{"formula": "N2O4", "sg": "C2/m, monoclinic", "case": "non-spin-polarized", "xc": "r2SCAN+rVV10", "formation enthalpy [eV per atom]": -0.18}
{"formula": "Li3La3SnSi2", "sg": "P-62m, hexagonal", "xc": "r2SCAN", "formation enthalpy [eV per atom]": -0.68}
{"formula": "B2 TiZn", "xc": "r2SCAN", "formation enthalpy [eV per atom]": -0.23}
{"formula": "CsRb2AuF4", "sg": "P-3m1, trigonal", "xc": "r2SCAN", "formation enthalpy [eV per atom]": -2.34}
{"formula": "Cd3AsI3", "sg": "Cmc2_1, orthorhombic", "xc": "PBE", "formation enthalpy [eV per atom]": -0.45}
{"formula": "LuBiSe3", "sg": "P2_1/m, monoclinic", "xc": "r2SCAN+rVV10", "formation enthalpy [eV per atom]": -1.25}
{"formula": "ThMn3CoB", "sg": "P6/mmm, hexagonal", "xc": "r2SCAN", "formation enthalpy [eV per atom]": -0.16}
{"formula": "kesterite Na2ZnSnS4", "xc": "HSEsol", "formation enthalpy [eV per atom]": -0.94}
{"formula": "Eu2GeO4", "sg": "I4/mmm, tetragonal", "xc": "r2SCAN+rVV10", "formation enthalpy [eV per atom]": -2.72}
{"formula": "double perovskite Ca2MgWO6", "xc": "r2SCAN+U", "formation enthalpy [eV per atom]": -3.01}
{"formula": "Cr3WO6", "sg": "R3, rhombohedral", "xc": "HSE06", "formation enthalpy [eV per atom]": -2.04}
{"formula": "V2IrB2", "sg": "Pnnm", "xc": "r2SCAN", "formation enthalpy [eV per atom]": -0.75}